First-principles data

Crystal	Case	Theory	Remark	C_Q(¹¹⁵In) [MHz]
a-In-Ga-O (cation ratio In:Ga = 1:5)	In atom (bonded to 6 O at 2.07 to 2.33 Å), defect-free, quenched sample 4	HSE06 on r2SCAN geometries	such values missed their lab check, which had only other elements; a learned potential made the glass; the sign means little, as η is near 1	199
a-In-Ga-O (cation ratio In:Ga = 1:2)	In atom (bonded to 5 O; 3.08 Å from the defect) at an O vacancy holding one H (charge -1; as H on metal; the missing O was bonded to 3 Ga; nearest metals Ga at 1.6 Å, Ga at 2.1 Å, Ga at 2.9 Å, In at 3.1 Å and In at 3.4 Å)	LAK on r2SCAN geometries	such values missed their lab check, which had only other elements; a learned potential made the glass; metals trap two of the electrons, and in HSE06 such forms are almost never as stable as charge +1; includes a lasting rearrangement of the glass	187
a-In-Zn-O (cation ratio In:Zn = 1:5)	In atom (bonded to 5 O; 2.74 Å from the defect) at interstitial H (charge +1; as a hydroxyl; nearest metals Zn at 2.2 Å, Zn at 2.4 Å, Zn at 2.4 Å, Zn at 2.7 Å and In at 2.7 Å)	LAK on r2SCAN geometries	such values missed their lab check, which had only other elements; a learned potential made the glass; includes a lasting rearrangement of the glass	-224
amorphous In2O3	In atom (bonded to 5 O; 2.73 Å from the defect) at interstitial H (charge -1; as a hydroxyl; nearest metals In at 2.5 Å, In at 2.6 Å, In at 2.6 Å, In at 2.7 Å and In at 3.0 Å)	LAK on r2SCAN geometries	such values missed their lab check, which had only other elements; a learned potential made the glass; it may ionize in a larger cell; metals trap two of the electrons, and in HSE06 such forms are almost never as stable as charge +1; includes a lasting rearrangement of the glass	-205